When vanadium (V, which isn't a vacancy) on Si's site next to interstitial H in 4H-SiC [P63mc] (4H polytype, charge 0, Cs symmetry) is calculated with DFT (r2SCAN), the hydrogen–carbon bond distance in the defect center is 1.110 angstrom and the total spin magnetic moment is 2 Bohr magnetons.